DFT results

OH-terminated amorphous SiO2 (4.1 OH nm⁻²), C atom (in C3H9HfNO; bonded to 3 H and C) of the adsorbed product of the step (O)2Hf(NEtMe)2* + H2O → (O)2Hf(NEtMe)(OH)* + HNEtMe (earlier: Hf(NEtMe)4 binds at O-H and loses NEtMe as HNEtMe, then the grafted group loses NEtMe as HNEtMe to another O-H), adsorbed at a surface density of 0.69 × 10¹⁴ per cm² / PBEsol ΔSCF on r2SCAN+rVV10 geometries (remark: its lab check passed, but had no case like this; one small patch, and a learned potential made the glass; the surface is metastable, as it has a lower form; the product may have lower forms) / carbon 1s ionisation energy referred to the adsorbate-free surface's vacuum level after calibration against a single measured line 289.96 eV